Calculated properties

Compound	Space group	Functional	Remark	Highest-frequency Γ mode without LO–TO splitting [1/cm]
ordered SrZr0.5Ti0.5O3	P4mm	DFT-PBEsol	without LO-TO splitting	786
PbPtBa	P-6m2	DFT-PBE	without LO-TO splitting	123